Simulation summary

lead palladium oxide [#74] was studied in HSE06 + SOC, where its carrier concentration n = p in the undoped material at 600 K equals 5.1e+15 per cm³ and its carrier concentration n = p in the undoped material at 900 K equals 2.1e+17 per cm³.